DFT results

At the r2SCAN with HSE06 band edges level, Zn-site Al (Al_{Zn}) in chalcopyrite ZnSiAs2 (in the growth that favours it most) shows a formation energy for E_F in the middle of the band gap of 0.54 eV. At the r2SCAN with HSE06 band edges level, F on O's site in La2Ta3O8S2 (space group Pnnm) (site 8h at 0.21 0.72 0.25, in the growth that favours it most) (remark: further charges may be stable) shows a formation energy for E_F in the middle of the band gap of 1.07 eV.